First-principles data

| Compound | Case | Functional | Remark | Removal energy at the easiest site found, with any ligands taken from the surface [eV] |
|---|---|---|---|---|
| (10-10)-oriented wurtzite ZnO with 3.0 HCl/nm² adsorbed on a previously adsorbate-free surface | removal of one surface atom as ZnCl2(g), surface area of 1.34 nm² per cell | r²SCAN+rVV10 | not checked against measurements; an upper bound | 3.68 |
| initially bare α-quartz SiO2(0001), closed by siloxane bridges, after adsorbing 1.4 HBr per nm² | removal of one surface atom as H2O(g), 1.44 nm² cell | RPBE//r²SCAN+rVV10 | not checked against measurements; a rebuilt layer, which a real surface needn't reach; an upper bound | 5.14 |
| HF-covered Si(110):H (one H atop each top-layer Si atom, 3.2 adsorbed HF per nm²) | removal of one surface atom as SiF2(g), surface area of 1.25 nm² per cell | r²SCAN+rVV10 | not checked against measurements; a rebuilt layer, which a real surface needn't reach; an upper bound | 2.22 |
| initially bare InP(110), after adsorbing 12.2 Cl per nm² | removal of one surface atom as InCl(g), 1.47 nm² cell | rev-vdW-DF2//r²SCAN+rVV10 | not checked against measurements; a rebuilt layer, which a real surface needn't reach; an upper bound | 1.91 |
| Si0.5Ge0.5(100)-2×1 capped with one H per dimer atom | removal of one surface atom as SiH(g), surface area of 1.23 nm² per cell | r²SCAN+rVV10 | not checked against measurements; an upper bound; one random arrangement of the alloy | 6.34 |
| initially bare Cu(100), after adsorbing 11.8 O per nm² | removal of one surface atom as Cu(g), 1.01 nm² cell | r²SCAN+rVV10 | not checked against measurements; a rebuilt layer, which a real surface needn't reach; an upper bound | 4.29 |
| initially bare amorphous InGaZnO4, after adsorbing 5.2 H per nm² | removal of one surface atom as H2O(g), 1.16 nm² cell | r²SCAN+rVV10 | not checked against measurements; a rebuilt layer, which a real surface needn't reach; an upper bound; one patch of a glass that a learned potential made | 1.83 |
| initially bare Ge(100), with buckled dimers (p(2×2)), after adsorbing 4.7 HF per nm² | removal of one surface atom as GeF(g), 1.28 nm² cell | HSE06//r²SCAN+rVV10 | not checked against measurements; a rebuilt layer, which a real surface needn't reach; an upper bound | 4.90 |
| Al(110) + 1.1 Cl/nm² (adsorbed on the bare surface) | removal of one surface atom as AlCl(g), surface area of 0.90 nm² per cell | RPBE//r²SCAN+rVV10 | not checked against measurements; an upper bound | 1.73 |
| initially bare MgO(100), after adsorbing 5.7 HCl per nm² | removal of one surface atom as H2O(g), 1.41 nm² cell | r²SCAN+rVV10 | not checked against measurements; a rebuilt layer, which a real surface needn't reach; an upper bound | 2.42 |
| hydroxylated (010) face of beta-Ga2O3, bearing 5.8 terminal and 5.8 bridging OH per square nanometer, onto which 5.8 HCl per square nanometer have been adsorbed | removal of one surface atom as H2O(g), surface area of 1.37 nm² per cell | rev-vdW-DF2//r²SCAN+rVV10 | not checked against measurements; a rebuilt layer, which a real surface needn't reach; an upper bound | 0.77 |
| initially bare AlN(10-10) with 1.1 N per nm² removed and 3 Cl put in place of each | removal of one surface atom as AlCl3(g), surface area of 0.93 nm² per cell | RPBE//r²SCAN+rVV10 | not checked against measurements; an upper bound | 5.38 |
| HBr-modified α-Al2O3(0001) (2.9 molecules/nm² adsorbed on the bare surface) | removal of one surface atom as H2O(g), surface area of 1.37 nm² per cell | r²SCAN+rVV10 | not checked against measurements; an upper bound | 2.97 |
| rearranged form of amorphous Si3N4 with F and NH, after replacing 0.9 N per nm² by 3 F each | removal of one surface atom as SiF4(g), surface area of 1.16 nm² per cell | RPBE//r²SCAN+rVV10 | not checked against measurements; an upper bound; one patch of a glass that a learned potential made | 3.91 |
| rearranged form of fluorinated rutile TiO2(110), with terminal F and bridging F, after replacing 1.7 O per nm² by 2 F each | removal of one surface atom as TiF4(g), 1.15 nm² cell | r²SCAN+rVV10 | not checked against measurements; a rebuilt layer, which a real surface needn't reach; an upper bound; sensitive to the slab's thickness | 2.72 |
| TiN (100) surface, bare before adsorption, with 11.2 × 10¹⁴ O atoms/cm² adsorbed | removal of one surface atom as TiO2(g), surface area of 0.71 nm² per cell | r²SCAN+rVV10 | not checked against measurements; a rebuilt layer, which a real surface needn't reach; an upper bound; the slab may be too thin | 9.35 |